DFT results

Formula	Space group	Method	m_e* [m_0]
YLuH2O2S2	Pm	HSE06	1.26